According to Buckingham (force field), the (1 1 0) surface of anatase TiO$_{2}$ in I4$_{1}$/amd, tetragonal (film thickness 4.0 Å) has a surface energy of 2.25 J m-2. Experiment gives TiO2 (anatase, I41/amd) a mean surface energy of 0.74 J/m² (anhydrous surface).

According to GGA-PBE, zinc-blende GaP in F$\bar{4}$3m, cubic has a formation energy per atom of -0.42 eV/atom. In the lab, it shows a formation enthalpy of -102.5 kJ/mol (cubic, 298 K).

At the GGA-PBEsol level, CoNiB in Fmmm, orthorhombic shows a unit-cell edge length a of 4.151 Å, a cell length b of 6.936 Å, a unit-cell parameter c of 6.988 Å, a density of 8.480 g/cm^3, an average nearest-neighbor distance of 2.097 Å and a mean Ni–neighbor distance (15 nearest neighbors) of 2.431 Å.

At the GGA-PBE level, KRbMn$_{2}$F$_{6}$ in Fm$\bar{3}$m, cubic (remark: not the ground state; doubtful) shows a B$_{0}$ of 59 GPa.

According to GGA-PBE, the (101) surface of tetragonal WSi2 in I4/mmm (12.0 Å film) has a WF of 5.03 eV. Measurements on WSi2 (I4/mmm) find a work function of 4.62 eV.

At the GGA-PBE level, Nb substituting for V in VMoB4 in Pmmm (1 in 4) (remark: doubtful: it includes the strain energy of another functional's geometry) shows a substitutional energy of 0.24 eV.

At the GGA-PBE level, V$_{S}$[0] (next to 3 Hf) in a sheet of Hf$_{2}$ZrS$_{6}$ (supercell of 27 atoms) shows an out-of-plane distance between the outermost atoms of 3.113 Å, a mean radial displacement of the defect's first coordination shell (positive outward) of 0.339 Å and a maximum host-atom displacement Δr$_{max}$ of 0.342 Å.

At the r2SCAN+D3(BJ) level, the (0 0 1) surface of KH in Fm$\bar{3}$m, cubic (film thickness 22.4 Å) (remark: doubtful: it includes the strain energy of another functional's geometry) shows a surface energy of 0.23 J m-2.

According to LDA, the (1 0 0) surface of beta-InGaO$_{3}$ (film thickness 12.7 Å) (remark: doubtful: it includes the strain energy of another functional's geometry) has a surface energy of 0.72 J m-2.

At the PET-OMAD-S (machine-learned potential) level, As$_{S}$ in rock-salt PbS (1 out of 16) shows a substitutional energy of 1.39 eV.

At the GGA-PBE level, the (1 0 0) surface of GaAl$_{2}$SbAs$_{2}$ in I$\bar{4}$m2, tetragonal (film thickness 4.2 Å) shows a calculated smallest direct gap of 1.194 eV.

According to r²SCAN, Fe$_{2}$TaVO$_{8}$ in Amm2, orthorhombic (remark: doubtful) has a calculated E$_{gap}$ of 0.91 eV.